At the r2SCAN+rVV10 level, 1T-TiSe2 [P-3m1] shows an electronic DOS in a window of about ±0.2 eV centered on the Fermi energy of 0.246 states/eV per atom.
According to r2SCAN+rVV10, PbSe₃Sn [R3m, No. 160] has an electronic DOS in a window of about ±0.2 eV centered on the Fermi energy of 0.204 states/eV per atom.
According to r2SCAN, Ga₃Ni₂ [P-3m1, No. 164] (same cell size and shape as Al₃Ni₂) has an electronic DOS in a window of about ±0.2 eV centered on the Fermi energy of 0.261 states/eV per atom.
According to revTPSS, Au2CuIn [Pmmm] has an electronic DOS in a window of about ±0.2 eV centered on the Fermi energy of 0.286 states/eV per atom and an average Fermi velocity of 11.39 10⁵ m/s.
At the LDA level, fluorite-type lanthanum dihydride shows an electronic DOS in a window of about ±0.2 eV centered on the Fermi energy of 0.317 states/eV per atom, an average Fermi velocity of 5.078 10⁵ m/s, a Hill-averaged shear modulus GH of 32.37 GPa, a polycrystalline Young's modulus (Hill) of 84.09 GPa, a C11 of 94.05 GPa and a C12 of 57.58 GPa.
At the SCAN level, Hf₂MoSi₄Ti [Pmmm, No. 47] (P = 12 GPa) shows an electronic DOS in a window of about ±0.2 eV centered on the Fermi energy of 0.516 states/eV per atom.
At the PBE level, BiSbSeTe₂ [Imm2, No. 44] shows an electronic DOS in a window of about ±0.2 eV centered on the Fermi energy of 0.648 states/eV per atom.
At the WC level, B11 AgZr [P4/nmm, No. 129] shows an electronic DOS in a window of about ±0.2 eV centered on the Fermi energy of 0.578 states/eV per atom and an average Fermi velocity of 4.839 10⁵ m/s.
At the SCAN level, FeMnNi₆ [P4/mmm, No. 123] shows an electronic DOS in a window of about ±0.2 eV centered on the Fermi energy of 0.420 states/eV per atom, a spin polarisation near the Fermi level of -32.36 % and a maximum spin magnetic moment on a single atom of 3.678 μ_B.
According to PBE, palladium monogermanide [P6₃mc, No. 186] (same cell size and shape as PbGe) has an electronic DOS in a window of about ±0.2 eV centered on the Fermi energy of 0.603 states/eV per atom.
At the r2SCAN level, BrCrMgP [Pmm2, No. 25] (under +3% shear between [010] and [001]) shows an electronic DOS in a window of about ±0.2 eV centered on the Fermi energy of 0.381 states/eV per atom, an average Fermi velocity of 2.949 10⁵ m/s, a spin polarisation near the Fermi level of 100 % and a maximum spin magnetic moment on a single atom of 3.714 μ_B.
According to rSCAN, Ti2MoCu3 [P3m1] (at 15 GPa) has an electronic DOS in a window of about ±0.2 eV centered on the Fermi energy of 0.850 states/eV per atom.
At the SCAN level, ordered Mo₃Al₀.₅Ga₀.₅ [Pm-3, No. 200] shows an electronic DOS in a window of about ±0.2 eV centered on the Fermi energy of 0.457 states/eV per atom.
At the LDA level, Co3Ge2 [P-6m2] (-1.5% uniaxial strain along [0001]) shows an electronic DOS in a window of about ±0.2 eV centered on the Fermi energy of 1.007 states/eV per atom, a spin polarisation near the Fermi level of -31.01 % and a maximum spin magnetic moment on a single atom of 0.656 μ_B.
At the r2SCAN+SOC level, CrGe₂Si₂W [Amm2, No. 38] (biaxially strained by +3% in the (001) plane, cell otherwise fixed) (remark: doubtful) shows an electronic DOS in a window of about ±0.2 eV centered on the Fermi energy of 0.113 states/eV per atom.
According to LDA, Hg3SeTe2 [P-3m1] (on the lattice of Pb3SeTe2) (remark: doubtful) has an electronic DOS in a window of about ±0.2 eV centered on the Fermi energy of 0.665 states/eV per atom.
At the LDA level, ordered Zr₀.₂₅Ti₀.₇₅Si [Pm, No. 6] (P = 8 GPa) shows an electronic DOS in a window of about ±0.2 eV centered on the Fermi energy of 0.283 states/eV per atom.
At the PBEsol level, FeO₃V [R3c, No. 161] (remark: doubtful: the average over energy may be far from the value at the Fermi level itself, and can even change the other way) shows an electronic DOS in a window of about ±0.2 eV centered on the Fermi energy of 0.535 states/eV per atom.
At the PBE level, Ge₂NiPt [P2₁/m, No. 11] shows an electronic DOS in a window of about ±0.2 eV centered on the Fermi energy of 0.380 states/eV per atom.
According to PBE, hcp platinum has an electronic DOS in a window of about ±0.2 eV centered on the Fermi energy of 1.849 states/eV per atom.
According to r2SCAN+rVV10, MoReTe4 [P-6m2] has an electronic DOS in a window of about ±0.2 eV centered on the Fermi energy of 0.315 states/eV per atom and a spin polarisation near the Fermi level of 78.18 %.
According to LDA, Ti2TaVSi4 [Pmm2] (+1.5% biaxial strain in the (001) plane) has an electronic DOS in a window of about ±0.2 eV centered on the Fermi energy of 0.510 states/eV per atom.
At the PBEsol level, Zr2TlC [P63/mmc] (+3% biaxial strain in the (11-20) plane) shows an electronic DOS in a window of about ±0.2 eV centered on the Fermi energy of 0.297 states/eV per atom and an average in-plane stress (σxx + σyy)/2 (tensile > 0) of 7.452 GPa.
At the r2SCAN level, B2 AgZn (+2% uniaxial deformation along [111]) shows an electronic DOS in a window of about ±0.2 eV centered on the Fermi energy of 0.236 states/eV per atom, an average Fermi velocity of 15.10 10⁵ m/s, an E_strain of 3.343 meV atom⁻¹ and a uniaxial normal stress (compression negative) of 3.287 GPa.